According to BEEF-vdW, Pt4Cr (space group P-1, No. 2) has a density of states within about 0.4 eV of the Fermi level of 1.199 states/eV per atom and a largest spin moment on one atom of 2.459 μB. According to HSE06 hybrid DFT, NiBa2P2 (space group I4/mmm, No. 139) (at 3 GPa) has a largest spin moment on one atom of 1.149 μB. According to r2SCAN meta-GGA, Co3Zn2B2 (space group Cmmm) has a density of states within about 0.2 eV of the Fermi level of 0.338 states/eV per atom, a spin polarisation near the Fermi level of -4.16 % and a largest spin moment on one atom of 1.708 μB. According to DFT (PBEsol), InNiZr4 (space group P4/mcc, No. 124) (at 6 GPa) (remark: doubtful) has a refractive index at 589 nm of 2.458. At the DFT (PBEsol) level, BaMoO4 (space group I41/a) (at 16 GPa) shows a volume of 13.8 Å³ per atom. According to PET-OMAD-S (machine-learned potential), Ag3Al4 (space group R-3m) has an elastic constant C44 of 44.85 GPa, a Poisson's ratio (Hill average) of 0.322, a longitudinal speed of sound in a polycrystal of 4.829 km/s, a transverse speed of sound in a polycrystal of 2.476 km/s and an elastic Debye temperature of 326.1 K. According to r2SCAN meta-GGA, Sc3CoAg2 (space group Cmmm) has a volume of 18.2 Å³ per atom. According to r2SCAN meta-GGA, InBi (space group P-6m2) (-1% uniaxial strain along [0001]) has a calculated band gap of 0.00 eV. At the r2SCAN meta-GGA level, Zr5C4 (space group R-3m, No. 166) shows a formation energy of -0.97 eV per atom. At the mTASK level, Al4Au3AgO8 (space group R-3m, No. 166) shows a mean electron effective mass of 0.64 electron masses. According to optPBE-vdW, In3Np (space group Pm-3m, No. 221) has a net magnetic moment of 0.00 μB per atom. As measured, N2 (solid) at ambient pressure has a refractive index of 1.22 (at 488 nm, 60 K). According to r2SCAN+D3(BJ), N (space group P6_3/mmc, No. 194) (at 1.5 GPa) has an onset of strong absorption (10 per μm) of 7.863 eV, a reflectance at 589 nm of 3.719 %, a refractive index at 589 nm of 1.478, an extinction coefficient at 589 nm of 0.000, a refractive index at 193 nm of 1.641 and an extinction coefficient at 193 nm of 0.000. At the r2SCAN meta-GGA level, Pb2SiGe2 (space group Cm, No. 8) shows a volume of 28.8 Å³ per atom. At the MACE-MPA-0 (machine-learned potential) level, Bi3NiRh4Sr2 (space group P-4m2, No. 115) shows a formation energy of -0.33 eV per atom. At the r2SCAN meta-GGA level, RhLi2Cs2O4 (space group Immm, No. 71) ((001) in-plane biaxial strain of +3%) shows a calculated band gap of 0.43 eV. According to r2SCAN meta-GGA, Ni3Fe2Mn2 (space group Imm2, No. 44) has a calculated band gap of 0.00 eV. According to optB88-vdW, BiOsCa2O6 (space group R-3, No. 148) (-3% (0001) biaxial strain, out-of-plane dimension fixed) has a largest spin moment on one atom of 1.764 μB. At the r2SCAN meta-GGA level, HfNi6Ge6 (space group P6/mmm) (-1.5% biaxial strain in the (0001) plane) shows a density of states within about 0.4 eV of the Fermi level of 0.558 states/eV per atom, an energy relative to the unstrained cell of 6.047 meV/atom and a mean in-plane stress, positive in tension of -5.025 GPa. At the optB88-vdW level, Mn5Ge (space group R32) (remark: not the ground state; doubtful) shows a volume of 11.4 Å³ per atom. At the rev-vdW-DF2 level, MoSeTe (space group Pm, No. 6) ((001) in-plane biaxial strain of -1%) shows a density of states within about 0.4 eV of the Fermi level of 0.325 states/eV per atom, an energy relative to the unstrained cell of 2.196 meV/atom and a mean in-plane stress, positive in tension of -1.540 GPa. At the DFT (PBEsol) level, FeCuLuBaO5 (space group P4mm, No. 99) (uniaxial strain ∥ [110]: -0.75%) (remark: not the ground state) shows a net magnetic moment of 0.48 μB per atom. At the DFT (PBEsol) level, HfTaV2O6 (space group R3) (at 10 GPa) shows a volume of 10.4 Å³ per atom. At the LC-ωPBE level, AlGaPAs (space group Pmm2, No. 25) shows an onset of strong absorption (10 per μm) of 7.130 eV, a reflectance at 589 nm of 15.95 %, a refractive index at 589 nm of 2.330, an extinction coefficient at 589 nm of 0.000, a refractive index at 193 nm of 3.045 and an extinction coefficient at 193 nm of 0.016. According to PBEsol0, La4Mg4N4SO3 (space group Cm, No. 8) has a calculated smallest direct gap of 2.544 eV.